First-principles data

| crystal | system | theory | remark | result |
|---|---|---|---|---|
| Si–Si acid hydrolysis of Si(OH)3-SiH3 (silicon cluster model, aqueous, with H3O⁺) | microsolvated by 3 extra waters, 1 mol/L etchant, associative route | ωB97M-V/SMD//B3LYP-D4 | this method missed its lab check; the change with temperature is unreliable; probably too high, as the hydronium must stay beside the bond | Δ‡G at 80 °C (greatest increase from the reactants or any preceding local minimum) 150.3 kJ mol⁻¹; log10(k_Eyring/s⁻¹) per bond at 80 °C with 1 mol/L etchant -9.4; Δ‡G at 160 °C (greatest increase from the reactants or any preceding local minimum) 166.4 kJ mol⁻¹; log10(k_Eyring/s⁻¹) per bond at 160 °C with 1 mol/L etchant -7.1 |
| reaction of H3O⁺(aq) with the low-k SiOCH model cluster SiF3-CH3 that hydrolyzes the Si–C bond | microsolvated by 6 extra waters, 1 mol/L etchant, associative route | ωB97M-V/SMD//B3LYP-D4 | this method missed its lab check; the change with temperature is unreliable; probably too high, as the hydronium must stay beside the bond | Δ‡G at 80 °C (greatest increase from the reactants or any preceding local minimum) 168.0 kJ mol⁻¹; log10(k_Eyring/s⁻¹) per bond at 80 °C with 1 mol/L etchant -12.0; Δ‡G at 160 °C (greatest increase from the reactants or any preceding local minimum) 184.3 kJ mol⁻¹; log10(k_Eyring/s⁻¹) per bond at 160 °C with 1 mol/L etchant -9.3 |
| aqueous cleavage of the Si-O bond of SiF-O at a corner of the cage Si4O6, whose other corners bear H (a cluster model of SiO2) by F⁻ | microsolvated by 3 extra waters, 1 mol/L etchant, associative route | ωB97M-V/SMD//B3LYP-D4 | this method missed its lab check; the change with temperature is unreliable; rough, as its top isn't a saddle | Δ‡G at 80 °C (greatest increase from the reactants or any preceding local minimum) 53.3 kJ mol⁻¹; log10(k_Eyring/s⁻¹) per bond at 80 °C with 1 mol/L etchant 5.0 |
| the aqueous cleavage of the Si-Si bond of Si(OH)3-SiH3 (a cluster model of silicon) by water (helped by H3PO4) | 3 further explicit waters, etchant at 1 mol/L, associative path | ωB97M-V/SMD//B3LYP-D4 | this method missed its lab check; the change with temperature is unreliable | Δ‡G at 80 °C (greatest increase from the reactants or any preceding local minimum) 111.5 kJ mol⁻¹; log10(k_Eyring/s⁻¹) per bond at 80 °C with 1 mol/L etchant -3.6; Δ‡G at 160 °C (greatest increase from the reactants or any preceding local minimum) 127.3 kJ mol⁻¹; log10(k_Eyring/s⁻¹) per bond at 160 °C with 1 mol/L etchant -2.4 |
| aqueous oxidation of the Ge-H bond of GeH(GeH3)2-H (a cluster model of germanium) by peracetic acid with HF | 3 extra explicit H2O, preassociated etchant at 1 mol/L, concerted oxidation | ωB97M-V/SMD//B3LYP-D4 | this method missed its lab check; the change with temperature is unreliable; B3LYP-D4 and ωB97M-V disagree, so the saddle may be misplaced; probably too high, as this functional overestimates saddles with a long O-O bond; ωB97M-V's barriers for Ge and SiGe are far above those from measured etch rates | Δ‡G at 80 °C (greatest increase from the reactants or any preceding local minimum) 132.8 kJ mol⁻¹; log10 of the Eyring rate constant per bond (s⁻¹) at 80 °C and 1 M preassociated etchant -6.8 |
| aqueous reaction of the OH⁻ ion with B(OH)F-OSi(OH)3 (a model cluster for borosilicate glass) that breaks the B–O bond | microsolvated by 3 extra waters, 1 mol/L etchant, associative route | ωB97M-V/SMD//B3LYP-D4 | this method missed its lab check; the change with temperature is unreliable | Δ‡G at 80 °C (greatest increase from the reactants or any preceding local minimum) 63.7 kJ mol⁻¹; log10(k_Eyring/s⁻¹) per bond at 80 °C with 1 mol/L etchant 3.4 |
| the aqueous cleavage of the Ge-O bond of Ge(OH)3-OSi(OH)3 (a cluster model of SiGe's oxide) by HF | 3 further explicit waters, etchant at 1 mol/L, associative path | ωB97M-V/SMD//B3LYP-D4 | this method missed its lab check; the change with temperature is unreliable | Δ‡G at 80 °C (greatest increase from the reactants or any preceding local minimum) 42.2 kJ mol⁻¹; log10(k_Eyring/s⁻¹) per bond at 80 °C with 1 mol/L etchant 6.6 |
| aqueous cleavage of the Si-F bond of Si(OSiH3)3-F (a cluster model of fluorinated SiO2) by water | associative reaction in pure water with 3 more waters included explicitly | ωB97M-V/SMD//B3LYP-D4 | this method missed its lab check; the change with temperature is unreliable | Δ‡G at 80 °C (greatest increase from the reactants or any preceding local minimum) 77.4 kJ mol⁻¹; log10(k_Eyring/s⁻¹) per bond at 80 °C in pure water 1.4; Δ‡G at 160 °C (greatest increase from the reactants or any preceding local minimum) 93.7 kJ mol⁻¹; log10(k_Eyring/s⁻¹) per bond at 160 °C in pure water 1.7 |
| the aqueous cleavage of the Ga-O bond of Ga(OH)2(H2O)-OSi(OH)3 (a cluster model of a silicate of Ga) by HF2⁻ | 3 further explicit waters, etchant at 1 mol/L, a path on which the metal first binds the new group | ωB97M-V/SMD//B3LYP-D4 | this method missed its lab check; the change with temperature is unreliable; the metal has fewer neighbors than in many solids, so may react far more easily than its film; the metal may hold too few waters; ωB97M-V's barriers on metals are below measured ones; forms with a further bridge, which can be much lower, were left out | Δ‡G at 80 °C (greatest increase from the reactants or any preceding local minimum) 37.0 kJ mol⁻¹; log10(k_Eyring/s⁻¹) per bond at 80 °C with 1 mol/L etchant 7.4 |
| aqueous cleavage of the Si-H bond of Si(SiH3)3-H (a cluster model of silicon) by HO2⁻ (keeping its O-O bond) | microsolvated by 3 extra waters, 1 mol/L etchant, associative route | ωB97M-V/SMD//B3LYP-D4 | this method missed its lab check; the change with temperature is unreliable | Δ‡G at 80 °C (greatest increase from the reactants or any preceding local minimum) 93.5 kJ mol⁻¹; log10(k_Eyring/s⁻¹) per bond at 80 °C with 1 mol/L etchant -1.0 |
| reaction of H3O⁺(aq) with the SiO2 model cluster SiF3-OSiF3 that hydrolyzes the Si–O bond | microsolvated by 3 extra waters, 1 mol/L etchant, associative route | ωB97M-V/SMD//B3LYP-D4 | this method missed its lab check; the change with temperature is unreliable; probably too high, as the hydronium must stay beside the bond | Δ‡G at 80 °C (greatest increase from the reactants or any preceding local minimum) 78.3 kJ mol⁻¹; log10(k_Eyring/s⁻¹) per bond at 80 °C with 1 mol/L etchant 1.3; Δ‡G at 160 °C (greatest increase from the reactants or any preceding local minimum) 95.5 kJ mol⁻¹; log10(k_Eyring/s⁻¹) per bond at 160 °C with 1 mol/L etchant 1.4 |
| aqueous cleavage of the Si-O bond of Si(OH)2-O in the ring Si(OH)2O(SiH2O)3 (a cluster model of SiO2) by water | associative reaction in pure water with 3 more waters included explicitly | ωB97M-V/SMD//B3LYP-D4 | this method missed its lab check; the change with temperature is unreliable | Δ‡G at 80 °C (greatest increase from the reactants or any preceding local minimum) 98.3 kJ mol⁻¹; log10(k_Eyring/s⁻¹) per bond at 80 °C in pure water -1.7; Δ‡G at 160 °C (greatest increase from the reactants or any preceding local minimum) 114.8 kJ mol⁻¹; log10(k_Eyring/s⁻¹) per bond at 160 °C in pure water -0.9 |